According to BEEF-vdW, Sb on the Se site (Sb(Se)) (site 4 of 4) in 4H-niobium diselenide (on 1 of 24 sublattice sites) has a density of electronic states g(E) within roughly 0.4 eV on either side of the Fermi level of 0.783 states/eV per atom.

According to PBEsol, monoclinic MgPbPd₄SnY (C2/m, monoclinic) has a density of electronic states g(E) within roughly 0.4 eV on either side of the Fermi level of 0.421 states/eV per atom and a ΔH_mix relative to MgYPd₄Sn₂ (R3̄m) and MgYPd₄Pb₂ (R3̄m) of -2.983 meV per atom.

At the HSE06 level, a neutral W-on-Ta antisite defect (W(Ta)) in monoclinic TaW₅ (C2/m, monoclinic) (36-site supercell) shows a density of electronic states g(E) within roughly 0.4 eV on either side of the Fermi level of 0.319 states/eV per atom.

According to HSE06, hexagonal Au₂Sn₂Zn₃ (P6₃/mmc, hexagonal) has a density of electronic states g(E) within roughly 0.4 eV on either side of the Fermi level of 0.289 states/eV per atom.